## Co2Fe, (0001) surface slab, ~12 Å thick ({111} of the parent cubic lattice), outermost Co replaced by Pt
rSCAN results
work function: 5.13 eV

## monoclinic Co5FeMn2 in C2/m
GGA-PBE results
magnetic moment: 2.02 μB/atom